First-principles data

When the Nb-Pd-Au compound NbPd6Au (P4/mmm) is calculated with r²SCAN, the bulk modulus B_0 is 189 GPa.